Computed values

Formula  Symmetry  Case  Functional  Remark  Result
hydrogen-terminated silicon (111) with one Si-H bond per top-layer atom  -  etch step (*Si)Si(OH)3 + H2O(g) → *SiH + Si(OH)4(g) (H2O breaking the last Si-Si back bond; once the site has reacted with 2 H2O), supercell cross-section 1.15 nm²  HSE06-D3(BJ)//r2SCAN+rVV10 with a ωB97M-V cluster correction  r2SCAN+rVV10 missed its lab check on barriers; may include the relief of strain in an etched pit  reverse activation energy relative to the adsorbed products 2.86 eV
GaMe3 adsorbed on hydroxylated wurtzite ZnO(0001), with 5.6 bridging OH per nm²  -  molecularly adsorbed at 0.92 per nm²  r2SCAN+rVV10  not checked against measurements; the slab has an unscreened polarization field; at best metastable, as a reacted form is lower in r2SCAN+rVV10; a bond of the surface opens  adsorption energy (negative if bound) -1.72 eV
substrate-free ZrO$_2$ film 6 cation layers thick, cut parallel to the (001) plane of the monoclinic P21/c crystal  -  +3% in-plane biaxial strain, unpassivated  r2SCAN+rVV10  not checked against measurements  effective CN in cation plane 1, numbered from the surface inward and averaged over both faces 4.8; effective CN in cation plane 2, numbered from the surface inward and averaged over both faces 6.0; effective CN in cation plane 3, numbered from the surface inward and averaged over both faces 6.3
hydroxylated (0001) surface of α-quartz SiO$_2$ with 9.7 geminal silanol groups nm⁻²  -  etch step (*O)2SiF2 + HF(g) + HF(g) → (*O)SiF3 + *OH + HF(g) (HF breaking the Si-O back bond, with a second HF as the proton's relay), 1.44 nm^2 surface supercell  ωB97M-V//r2SCAN+rVV10  not checked against measurements; a better way to the gas may need less  E$_{des}$(product) 0.35 eV
gas-phase electron-impact dissociative ionization e + SbHCl$_2$ → SbHCl⁺ + Cl + 2e  -  -  PBE0-D3(BJ)//ωB97X-D3(BJ)  not checked against measurements  reaction threshold energy from thermochemistry at 0 K 11.80 eV
amorphous Si$_3$N$_4$ with surface densities of 4.3 NH$_2$ and 4.3 NH per nm²  -  reaction N-H* + MoCl5 → N-MoCl4* + HCl, surface cell area 1.16 nm², p = 10 Pa  transition-state theory on r2SCAN+rVV10  this method missed its lab check on sticking probabilities; its edge-sharing tetrahedra may be unusually reactive; one patch of a glass that a learned potential made; the slab has a lower form  log10 of the reaction probability per impingement at T = 250 °C 0.0
ZrAu$_3$  Pmmn  top surface (100), transport within that plane at right angles to [001], monocrystalline, completely diffuse boundary scattering, cell chosen with a < b  r2SCAN + a Boltzmann size-effect model  not checked against measurements; its bulk resistivity comes from a calculation that missed its lab check  295 K resistivity of a square nanowire, 5 nm × 5 nm cross-section 36.6 uOhm cm; 295 K resistivity of a square nanowire, 10 nm × 10 nm cross-section 28.1 uOhm cm; 295 K resistivity of a square nanowire, 20 nm × 20 nm cross-section 23.8 uOhm cm
hydrogen interstitial (H_i) in a-InGaZnO$_4$ quenched at a rate of 270 K/ps  -  site-averaged  HISS + transition-state theory with r2SCAN prefactors  a learned potential made the glass; not checked against measurements  log10 of the proton hop rate (s⁻¹) to another O, lowest-barrier hop, charge state +1, 100 °C 4.5; log10 of the proton hop rate (s⁻¹) to another O, lowest-barrier hop, charge state +1, 250 °C 6.9; log10 of the proton hop rate (s⁻¹) to another O, lowest-barrier hop, charge state +1, 400 °C 8.3